MoW2O9 (#65), [001] axis strained uniaxially by +1.5% by PBE0 → calculated smallest direct gap 2.756 eV